First-principles data

According to r2SCAN+rVV10, SrCuSb [I41md] has an imaginary part of the interband dielectric function at 0.5 eV of 0.17, an imaginary part of the interband dielectric function at 0.75 eV of 0.66, an imaginary part of the interband dielectric function at 1 eV of 0.95, an imaginary part of the interband dielectric function at 1.25 eV of 2.3, an imaginary part of the interband dielectric function at 1.5 eV of 8.1 and an imaginary part of the interband dielectric function at 2 eV of 19.

According to r²SCAN, Ni4Zr3Si2 [P-62m] has an imaginary part of the interband dielectric function at 0.5 eV of 34, an imaginary part of the interband dielectric function at 0.75 eV of 27, an imaginary part of the interband dielectric function at 1 eV of 26, an imaginary part of the interband dielectric function at 1.25 eV of 25, an imaginary part of the interband dielectric function at 1.5 eV of 28 and an imaginary part of the interband dielectric function at 2 eV of 31.

According to r²SCAN, Ga3Au2Y2 [C2/m] has an imaginary part of the interband dielectric function at 0.5 eV of 66, an imaginary part of the interband dielectric function at 0.75 eV of 53, an imaginary part of the interband dielectric function at 1 eV of 39, an imaginary part of the interband dielectric function at 1.25 eV of 33, an imaginary part of the interband dielectric function at 1.5 eV of 26 and an imaginary part of the interband dielectric function at 2 eV of 19.

According to r²SCAN, CuZr2P [Amm2] has an imaginary part of the interband dielectric function at 3 eV of 14 and an imaginary part of the interband dielectric function at 5 eV of 9.3.

At the r²SCAN level, Zn2Mg2Sr [C2/m] shows an imaginary part of the interband dielectric function at 0.5 eV of 59, an imaginary part of the interband dielectric function at 0.75 eV of 38, an imaginary part of the interband dielectric function at 1 eV of 27, an imaginary part of the interband dielectric function at 1.25 eV of 17, an imaginary part of the interband dielectric function at 1.5 eV of 14 and an imaginary part of the interband dielectric function at 2 eV of 12.

At the r2SCAN+rVV10 level, Bi3Te2Se2 [C2/m] shows an imaginary part of the interband dielectric function at 0.5 eV of 14, an imaginary part of the interband dielectric function at 0.75 eV of 12, an imaginary part of the interband dielectric function at 1 eV of 8.2, an imaginary part of the interband dielectric function at 1.25 eV of 5.0, an imaginary part of the interband dielectric function at 1.5 eV of 8.9 and an imaginary part of the interband dielectric function at 2 eV of 25.

At the r2SCAN+rVV10 level, ScCu2Te3 [P21/m] shows an imaginary part of the interband dielectric function at 3 eV of 10 and an imaginary part of the interband dielectric function at 5 eV of 7.3.

According to r²SCAN, MgPt2 [I41/amd] has an imaginary part of the interband dielectric function at 0.5 eV of 87, an imaginary part of the interband dielectric function at 0.75 eV of 62, an imaginary part of the interband dielectric function at 1 eV of 52, an imaginary part of the interband dielectric function at 1.25 eV of 44, an imaginary part of the interband dielectric function at 1.5 eV of 32 and an imaginary part of the interband dielectric function at 2 eV of 21.

According to r²SCAN, Pd4Ho3Ge4 [Immm] has an imaginary part of the interband dielectric function at 3 eV of 16 and an imaginary part of the interband dielectric function at 5 eV of 7.5.

According to r²SCAN, W7Ti [R-3m] has an imaginary part of the interband dielectric function at 0.5 eV of 71, an imaginary part of the interband dielectric function at 0.75 eV of 41, an imaginary part of the interband dielectric function at 1 eV of 33, an imaginary part of the interband dielectric function at 1.25 eV of 35, an imaginary part of the interband dielectric function at 1.5 eV of 35 and an imaginary part of the interband dielectric function at 2 eV of 24.

According to r²SCAN, Al2GaAgLi4 [P-4m2] has an imaginary part of the interband dielectric function at 0.5 eV of 64, an imaginary part of the interband dielectric function at 0.75 eV of 33, an imaginary part of the interband dielectric function at 1 eV of 18, an imaginary part of the interband dielectric function at 1.25 eV of 14, an imaginary part of the interband dielectric function at 1.5 eV of 8.3 and an imaginary part of the interband dielectric function at 2 eV of 7.7.

According to r²SCAN, Hf5CaN6 [C2/m] has an imaginary part of the interband dielectric function at 3 eV of 0.82 and an imaginary part of the interband dielectric function at 5 eV of 3.7.